A top Sn atom (originally bonded to 5 O and 1 F) carrying 3 HCOO (the surface has 3 F fewer) on fluorinated rutile SnO2(110), with 9.3 F per nm² (1.29 nm² cell) was studied in r²SCAN+rVV10 (remark: a state may be metastable; sensitive to the slab's thickness), where its Bader charge of the Sn atom equals 2.60 e, its total Bader charge of the ligands equals -1.87 e, its outward displacement of the Sn atom equals 0.79 Å, its length of the Sn atom's shortest bond to the surface equals 2.12 Å and its number of the Sn atom's remaining bonds to the surface equals 4.
A complex of a vacancy on the O sublattice and a Ba substitutional on Hf in m-HfO2 (on the O site with 3 Hf neighbours at a mean 2.08 Å, net spin 1 μB at charge +1 and 0 μB at charge 0) was studied in DD-r²SCAN + one-dimensional multiphonon theory with HSE06 coupling (remark: one charge is never the lowest (negative U); the host also self-traps holes; from an extrapolated curve; near or past the s-wave limit, so it only shows fast capture; such values missed their lab check badly, and real capture can be far faster), where its direct multiphonon capture cross-section at 300 K (hole capture at charge 0) equals 8.4e-14 cm².
The etch step (*N)SiF3 + HCl(g) + NH3(g) → *NH + NH3(g) + SiClF3(g) (HCl breaking the last Si-N back bond, with NH3 as the proton's relay; once the site has reacted with 2 HF) on β-Si3N4(0001) with surface group densities of 6.0 nm⁻² for NH2 and 6.0 nm⁻² for NH (1.50 nm² cell) was studied in r²SCAN+rVV10 (remark: this method missed its lab check on barriers; a higher saddle may lie on the way), where its transition-state energy (relative to the separated reactants) equals -0.47 eV and its reverse barrier (from the adsorbed products) equals 1.06 eV.
Within PBEsol, the band of the bend of OH bonded to two Al (the highest in wavenumber of 3 such; one mode per cell) at the reacting site before the step O-SiMe3* + AlMe3 → O-AlMe2* + SiMe4 (earlier: SiMe3(NMe2) binds at O-H and loses NMe2 as HNMe2) on hydroxylated (0001) surface of α-Al2O3 at a bridging OH coverage of 15.3 nm⁻² (1.4 nm² cell) (remark: not checked against measurements) is found to have an infrared intensity (per cell, field normal to the surface) of 70 km/mol.
A Li substitutional on Zr in monoclinic ZrO2 (charge -1, atom: Zr with 6 O at 2.05 to 2.23 Å, 3.7 Å from the defect) was studied in r²SCAN ΔSCF (remark: such values missed their lab check, which had only other elements), where its core-level Zr 3d binding-energy shift (relative to the perfect crystal) equals -0.13 eV, its initial-state part of the Zr 3d shift (relative to the perfect crystal) equals -0.13 eV and its final-state (screening) part of the Zr 3d shift (relative to the perfect crystal) equals 0.00 eV.
Within optB88-vdW on rev-vdW-DF2 geometries, an ordered monolayer of the phosphonic acid C18H39O3P (R-PO(OH)2 → RPO3* + H2, R = octadecyl) on adsorbate-free Ag(111) surface (remark: this kind of calculation missed its lab check) is found to have a packing density with the lowest energy per molecule (out of 3.47, 3.97 and 4.63) of 3.47 molecules/nm².
Mg on B's site next to a vacancy of N in h-BN (space group P63/mmc) (at the measured lattice, charge 0, atom: Mg with 3 N at 1.90 to 2.29 Å and 2 B at 2.44 Å, part of the defect) was studied in r²SCAN ΔSCF (remark: such values missed their lab check, which had only other elements; the frozen core may make Mg's shifts 10 to 20% too large), where its core-level Mg 2p binding-energy shift (relative to Mg on B's site at charge -1) equals 1.91 eV, its initial-state part of the Mg 2p shift (relative to Mg on B's site at charge -1) equals 1.96 eV and its final-state (screening) part of the Mg 2p shift (relative to Mg on B's site at charge -1) equals -0.05 eV.
Within r²SCAN+rVV10, the band of the antisymmetric Al-N stretch of N bonded to three Al and Hf (the 3rd highest in wavenumber of 3 such; one mode per cell) at the reacting site after the step Hf(NMe2)4 → Hf(NMe2)3* + NMe2* on bare AlN(10-10) (0.9 nm² cell) (remark: the product may have lower forms) is found to have a mean length of the stretching bonds of 1.915 Å and a Cartesian force constant between the bond's two atoms (along the bond) of 7.4 eV/Å².
Within HSE06, a complex of the Ni interstitial and substitutional In in c-Si (charge 0, spin 1/2, about Cs symmetry, nucleus: Si with 4 Si at 2.33 to 2.36 Å, 4.47 Å from the atom with the most spin, mean of 2 alike) (remark: the isotropic part lacks core polarization) is found to have an isotropic ²⁹Si hyperfine coupling a of -18.6 MHz and an axial ²⁹Si hyperfine coupling b (A∥ = a + 2b) of -3.06 MHz.
Within HSE06 ΔSCF on r²SCAN+rVV10 geometries, an O atom (in C5H5FeO3; bonded to 2 O) of the adsorbed product of the step O-Fe(C5H5)* + O3 → O-Fe(C5H5O3)* (earlier: FeCp2 binds at O-H and loses Cp as CpH) on (101) surface of α-cristobalite SiO2 with a single-silanol density of 4.9 nm⁻² (coverage 0.61 per nm²) (remark: its lab check passed, but had no case like this; the product may have lower forms; less sure, as electrons probably drifted into a level that the hole pulls down) is found to have a core-level O 1s binding energy (from the vacuum level of the adsorbate-free surface, calibrated to one measured line) of 540.42 eV and a core-level O 1s binding-energy shift (relative to the substrate's own line) of 2.47 eV.
Within r2SCAN, a Zn atom (bonded to 3 O at 1.85 to 1.91 Å) in amorphous In-Zn oxide (In:Zn = 1:3) (defect-free, quenched sample 6) (remark: such values missed their lab check; a learned potential made the glass) is found to have a quadrupole coupling C_Q of ⁶⁷Zn of 54.7 MHz and a field-gradient asymmetry η of 0.35.
The reaction Si-O + H2S → Si-SH + H-O of one molecule with one Si-O bond in OSG network (SiCOH) of composition Si22C22O33H66 with as many CH3 groups as silicon atoms (at one 1.63 Å bond picked as typical, with the attacked Si bonded to 3 O and 1 C, and the leaving O to 2 Si at an angle of 133° to the bond, with the molecule beside it, before it reacts) was studied in r²SCAN+rVV10 (remark: the glass is a bond-switching model), where its distance from the attacked Si to the leaving O equals 1.63 Å, its distance from the attacked Si to the molecule's S equals 4.03 Å, its distance from the molecule's S to the transferred H equals 1.34 Å and its distance from the leaving O to the transferred H equals 2.66 Å.
An O atom (bonded to 2 In and 1 Ga at 1.94 to 2.09 Å) in amorphous In-Ga-Zn-O (In:Ga:Zn = 1:2:1) (defect-free, quenched sample 5) was studied in r2SCAN (remark: such values missed their lab check; a learned potential made the glass), where its quadrupole coupling C_Q of ¹⁷O equals 5.65 MHz and its field-gradient asymmetry η equals 0.34.
Within transition-state theory with Eckart tunneling on PBE0-D3(BJ)//ωB97X-D3(BJ), the gas-phase protolysis Ni(CH2CHCH2)Cp + CH3C(O)OH → Ni(CH2CHCH2)(CH3C(O)O) + CpH (remark: the same calculation in ωB97M-V missed its lab check on rates; part of the path wasn't followed, so the barrier may be higher) is found to have a log10 of the rate constant in cm³ molecule⁻¹ s⁻¹ (100 °C, high-pressure limit) of -22.1, a log10 of the rate constant in cm³ molecule⁻¹ s⁻¹ (200 °C, high-pressure limit) of -20.7, a log10 of the rate constant in cm³ molecule⁻¹ s⁻¹ (300 °C, high-pressure limit) of -19.7 and a log10 of the rate constant in cm³ molecule⁻¹ s⁻¹ (400 °C, high-pressure limit) of -19.0.
The etch step CH3F(g) → CH3 (on 1 As) + F (on 1 In) (CH3F breaking its C-F bond) on bare InAs(110) (1.57 nm² cell) was studied in RPBE//r²SCAN+rVV10 (remark: not checked against measurements), where its activation barrier (from the adsorbed state) equals 0.87 eV, its transition-state energy (relative to the separated reactants) equals 0.87 eV and its reverse barrier equals 1.58 eV.
InSb (F-43m) with Mg replacing 3.12% of the In atoms (4.5×10²⁰ cm⁻³) (periodic array of neutral dopants, at the undoped r2SCAN+rVV10 lattice, no spin-orbit coupling) was studied in HSE06 on r²SCAN geometries (remark: this method missed its lab check), where its rise of the absorption edge (undoped host with as many holes in rigid bands) equals 0.402 eV, its optical effective mass (undoped host with as many holes in rigid bands) equals 0.370 m_e and its unscreened plasma energy (undoped host with as many holes in rigid bands) equals 1.30 eV.
Within r²SCAN+rVV10, the band of the Ga-O stretch of OH bonded to Ga (mixed with the antisymmetric Ga-N stretch of NH bonded to three Ga; 6 modes per cell) on GaN(10-10) slab with a single H adsorbed on every top-layer N and a single OH on every top-layer Ga (1.0 nm² cell) is found to have a harmonic wavenumber (intensity-weighted mean) of 648 cm-1 and a harmonic wavenumber with D in place of H of 626 cm-1.
Within r2SCAN, a complex of a Se substitutional on S and a C substitutional on S in molybdenite (MoS2) (space group P63/mmc, no. 194) (2H polytype, at the measured lattice, charge 0, C3v symmetry) is found to have a mean distance from C to 3 Mo neighbours (for the defect's C) of 2.014 Å and a net spin moment of 0 μB.
A complex of a Hf substitutional on Y and a F substitutional on O in C-type Y2O3 (charge -2, spin 1, on the Y site with 6 O at a mean 2.28 Å, about C1 symmetry, nucleus: Y with 5 O at 2.23 to 2.38 Å, with the most spin) was studied in r²SCAN on HSE06 geometries (remark: hardly checked against measurements for such a metal; the orbital term is left out, and may be large; the isotropic part lacks core polarization), where its isotropic ⁸⁹Y hyperfine coupling a equals -22.5 MHz and its axial ⁸⁹Y hyperfine coupling b (A∥ = a + 2b) equals -2.18 MHz.
Within r2SCAN, the B-C pair (interstitial B and interstitial C) in Ru (space group P63/mmc) (96-site supercell) (remark: not checked against measurements; may not be converged with the cell's size; only an order of magnitude, with no vibrational entropy) is found to have a log10 of the equilibrium pairing constant (the pairs' concentration over the product of the lone atoms', all per host atom, in dilute solution at 100 °C) of 0.9 and a log10 of the equilibrium pairing constant (the pairs' concentration over the product of the lone atoms', all per host atom, in dilute solution at 400 °C) of 0.6.
Within DD-PBE0 on HSE06 geometries, a complex of a Zn antisite on the Ga site and a W substitutional on In in InGaZnO4 (space group P2/m, no. 10) (Ga and Zn ordered in rows, charge 0, spin 1, on the In site with 6 O at a mean 2.19 Å, about Cs symmetry, nucleus: In with 6 O at 2.14 to 2.21 Å, 3.32 Å from the atom with the most spin, mean of 2 alike) (remark: sensitive to the k-mesh) is found to have a quadrupole coupling eQVzz/h of ¹¹⁵In of 158 MHz and a net spin on the atom (in its Voronoi cell) of 0.020 electrons.
Within r²SCAN+rVV10//rev-vdW-DF2, gaseous Ce2(OtBu)8 in the saturated vapor over solid Ce2(OtBu)8 (molecular crystal, space group P21/c, 2 formula units per primitive cell) (remark: the same calculation in rev-vdW-DF2 missed its lab check on differences between like compounds; melting and decomposition are ignored; a very soft mode may overstate the entropy and pressure) is found to have a mole fraction (at the temperature where the vapor pressure is 1 Torr) of 0.00036.
Within harmonic transition-state theory on rev-vdW-DF2, the transfer of one hydrogen atom from CH3CH2OH* to the surface, leaving CH3CH2O*, on Mo(110) initially covered with 2.3 Cp rings/nm² (1.75 nm² cell) (remark: this method missed its lab check on clean surfaces' barriers) is found to have a log10 of the forward rate constant in s⁻¹ (200 °C) of 11.3, a log10 of the forward rate constant in s⁻¹ (300 °C) of 11.7, a log10 of the forward rate constant in s⁻¹ (400 °C) of 11.9 and a log10 of the backward rate constant in s⁻¹ (300 °C, per site at unit coverages) of -2.8.
a shorted capacitor of tetragonal (P4mm) PbTiO3 (001) between Ru(0001) electrodes (11 cation planes thick, ending in TiO2, hcp Ru strained to fit the film, abrupt single-domain model) was studied in LDA on r²SCAN+rVV10 geometries (remark: not checked against measurements; a band edge is near the Fermi level in r2SCAN+rVV10, so carriers may spill into the film), where its out-of-plane electric field in the film (negative if it opposes the polarization) equals -0.6 MV/cm.
A Cl atom (bonded to Ga of the surface) of reacted Si2Cl6 (split into Cl5Si2 (on As) and Cl (on Ga)) on bare GaAs(110) surface (coverage 0.74 per nm²) was studied in r²SCAN+rVV10 (remark: other products may be lower), where its bond length Cl-Ga (to the surface) equals 2.20 Å and its height above the adsorbate-free surface's top heavy atom equals 1.6 Å.
Within PBEsol (partly with r²SCAN force constants) + T-matrix and Boltzmann transport, Co on C's site in 3C-SiC (space group F-43m) (charge +2, 1 unpaired electron, Co relaxed off the site, like an interstitial beside a vacancy, no free-carrier scattering, 1e20 defects/cm³) (remark: the same calculation in r2SCAN missed its lab check on dopants that give free carriers; the defect's scattering is probably a little low; leaves out scattering by the defect's spin or reorientation; from a small supercell, whose images affect the defect strongly; the force constants are rough; sensitive to a small gap between the defect's levels) is found to have a mean phonon-defect scattering rate from the force-constant change alone (2 THz) of 0.77 ns⁻¹, a mean phonon-defect scattering rate from the force-constant change alone (3 THz) of 5.6 ns⁻¹, a mean phonon-defect scattering rate from the force-constant change alone (4 THz) of 36 ns⁻¹, a mean phonon-defect scattering rate from the force-constant change alone (6 THz) of 210 ns⁻¹, a mean phonon-defect scattering rate from the force-constant change alone (8 THz) of 180 ns⁻¹ and a mean phonon-defect scattering rate from the force-constant change alone (12 THz) of 150 ns⁻¹.
A Zn atom (with a share of the trapped electrons; neighbours O at 2.00, 2.13 and 2.19 Å; nearest metal Ga at 2.70 Å; 1.56 Å from the defect) at an O vacancy (charge 0; the missing O was bonded to 1 Ga and 2 Zn; nearest metals Zn at 1.6 Å, Zn at 1.6 Å, Ga at 1.6 Å, Zn at 3.3 Å and Zn at 3.4 Å) in amorphous gallium-zinc oxide (1:2 Ga:Zn) was studied in HSE06 ΔSCF on r²SCAN geometries (remark: not checked against measurements; a learned potential made the glass), where its core-level Zn 2p binding-energy shift (relative to its element's mean in the defect-free film) equals 0.51 eV.
Within rev-vdW-DF2, Rh(acac)(cod) adsorbed on Rh(211) precovered with 4.5 Si per nm² (1.78 nm² cell, acac: acetylacetonate, cod: 1,5-cyclooctadiene) is found to have a net Bader charge on the adsorbate of -1.20 e, a work function change on adsorption of -1.17 eV and a highest harmonic wavenumber of the adsorbate of 3013 cm-1.
Within PBEsol on rescaled r²SCAN geometries, an extra O atom in amorphous Ta50Si20N30 (mean over cells, most stable site half filled in equilibrium with ideal triplet O2 gas) (remark: not checked against measurements; a most stable site has a host atom moved to another place, and a lower one may have been missed; the glass itself settled at a site, which makes this unsure; a site's energy may be too low, if the glass itself settled; a learned potential made the glass) is found to have a log10 of the gas pressure in bar (25 °C) of -118.0, a log10 of the gas pressure in bar (100 °C) of -92.4 and a log10 of the gas pressure in bar (400 °C) of -47.1.
Within optB88-vdW//rev-vdW-DF2, CH3O-precovered (7.8 nm⁻²), Si-terminated NbSi2(10-12) with adsorbed SiH3CH3 (1.53 nm² cell) (remark: the same calculation in rev-vdW-DF2 missed its lab check on clean surfaces; the surface itself rearranges; an adsorbed state may be short-lived) is found to have an adsorption energy (negative if bound) of -0.35 eV.
a bilayer of GaSe-type In2SSe (S-In-In-Se from the bottom) in AbbA CaaC stacking (sites lettered from the bottom, anions in capitals) was studied in rev-vdW-DF2 (remark: not checked against measurements), where its valence band maximum relative to the vacuum above equals -5.868 eV and its conduction band minimum relative to the vacuum above equals -4.795 eV.
OH adsorbed on Si-terminated NiSi2(111) precovered with 15.6 Si per nm² (1.15 nm² cell) was studied in rev-vdW-DF2 (remark: the surface itself rearranges; the layer rearranges into a lower form than its reference), where its net Bader charge on the adsorbate equals -0.81 e, its work function change on adsorption equals -0.31 eV and its highest harmonic wavenumber of the adsorbate equals 3706 cm-1.